Calculated properties

formula & symmetry & system & method & remark & surface formation energy [J/m2] \\
\hline
monoclinic LaMoO$_{4}$ (lanthanum molybdenum oxide) & P2$_{1}$/c, No. 14 & (011)-oriented surface & DFT (r2SCAN) & - & 0.49 \\
rhombohedral aluminum monoselenide & R3m, No. 160 & (0001)-oriented surface & DFT (r2SCAN) & - & 0.03 \\
Sc3Mg2Pd3 & P63/mcm & (10-10) surface & DFT (r2SCAN) & - & 1.21 \\
rhombohedral LaAlO3 & R-3c & (12-32) surface & DFT (r2SCAN) & - & 1.57 \\
tetragonal Mn-Fe compound Mn$_{3}$Fe & P4/mmm, No. 123 & (101)-oriented surface & DFT (r2SCAN) & - & 2.09 \\
trigonal Ti-Ni-Al compound Ti$_{3}$Ni$_{4}$Al$_{2}$ & P$\bar{3}$m1, No. 164 & (10$\bar{1}$0)-oriented surface, ISPIN = 1 & DFT (r2SCAN) & - & 2.23 \\
ilmenite-type ZnTiO3 & R-3 & (10-14) surface & DFT (r2SCAN) & - & 0.91 \\
monoclinic La-Al compound La$_{2}$Al$_{7}$ & C2/m, No. 12 & (112)-oriented surface & DFT (r2SCAN) & - & 0.96 \\
tetragonal S4 Si1 Zn2 & I$\bar{4}$, No. 82 & (112)-oriented surface & DFT (r2SCAN) & - & 0.58 \\
TlBiP2Se6 & P21/c & (011) surface & r2SCAN+rVV10 & perhaps lowered by a distortion & 0.34 \\
Bi2O2S & I4/mmm & (101) surface & DFT (r2SCAN) & - & 0.45 \\
rhombohedral ordered Ga$_{0.5}$Al$_{0.5}$Sb & R3m, No. 160 & (11$\bar{2}$0)-oriented surface & r2SCAN+rVV10 & - & 0.73 \\
orthorhombic Ga4 O9 Sb2 & Pbam, No. 55 & (010)-oriented surface & DFT (r2SCAN) & - & 0.65 \\
tetragonal ordered Mg$_{0.5}$Cd$_{0.5}$GeP$_{2}$ & I$\bar{4}$, No. 82 & (100)-oriented surface & DFT (r2SCAN) & - & 0.88 \\
ZnSiN2 & I-42d & (110) surface & DFT (r2SCAN) & - & 2.32 \\
orthorhombic Mg3 Se2 Te1 & Cmc2$_{1}$, No. 36 & (110)-oriented surface & r2SCAN+rVV10 & - & 0.52 \\
LaSnO & P4/nmm & (102) surface & r2SCAN+rVV10 & - & 0.89 \\
rhombohedral Zn$_{3}$Al$_{2}$Te$_{6}$ (zinc aluminum telluride) & R3, No. 146 & (10$\bar{1}$1)-oriented surface & r2SCAN+rVV10 & - & 0.56 \\
orthorhombic Er-Ni-Sn compound ErNiSn$_{4}$ & Cmmm, No. 65 & (171)-oriented surface, ISPIN = 1 & DFT (r2SCAN) & perhaps lowered by a distortion & 0.74 \\
tetragonal Hf$_{3}$P (hafnium phosphide) & P4$_{2}$/n, No. 86 & (211)-oriented surface & DFT (r2SCAN) & - & 2.04 \\
Ag2Te2S & C2/m & (10-1) surface & r2SCAN+rVV10 & perhaps lowered by a distortion & 0.32 \\
orthorhombic BaMgTe$_{2}$ (barium magnesium telluride) & Pnma, No. 62 & (103)-oriented surface & r2SCAN+rVV10 & - & 0.51 \\
monoclinic SnTe$_{5}$ (tin telluride) & P2/m, No. 10 & (102)-oriented surface & r2SCAN+rVV10 & perhaps lowered by a distortion & 0.30 \\
rhombohedral ordered Cd$_{0.5}$Zn$_{0.5}$Se$_{0.5}$S$_{0.5}$ & R3m, No. 160 & (11$\bar{2}$0)-oriented surface & DFT (r2SCAN) & - & 0.43 \\
cubic Sm-Y-Co compound SmYCo$_{4}$ & F$\bar{4}$3m, No. 216 & (331)-oriented surface & DFT (r2SCAN) & - & 1.42 \\
hexagonal C2 Ge1 Ta3 & P6$_{3}$/mmc, No. 194 & (10$\bar{1}$1)-oriented surface & DFT (r2SCAN) & - & 1.91 \\
hexagonal Sc-Hf-Zr compound ScHf$_{3}$Zr$_{2}$ & P$\bar{6}$2m, No. 189 & (10$\bar{1}$3)-oriented surface & DFT (r2SCAN) & - & 1.97 \\
monoclinic Co1 Li4 O6 Te1 & C2, No. 5 & (110)-oriented surface & DFT (r2SCAN) & may be polar & 0.94 \\
L21 Co$_{2}$FeGa & - & (110)-oriented surface & DFT (r2SCAN) & - & 2.23 \\
monoclinic La$_{3}$Re$_{2}$O$_{10}$ (lanthanum rhenium oxide) & C2/m, No. 12 & (111)-oriented surface & DFT (r2SCAN) & - & 0.74 \\
orthorhombic As1 P1 Si1 Zn1 & I2$_{1}$2$_{1}$2$_{1}$, No. 24 & (110)-oriented surface & r2SCAN+rVV10 & - & 1.01 \\
monoclinic Ca-Pd-Cd compound Ca$_{2}$Pd$_{2}$Cd & C2/c, No. 15 & (11$\bar{1}$)-oriented surface & DFT (r2SCAN) & - & 0.86 \\